Simulation summary

r2SCAN+rVV10 gives C24H36F3NO2 (P1) a C45 of 1.5 GPa, a C46 of -0.9 GPa and a C56 of -1.6 GPa.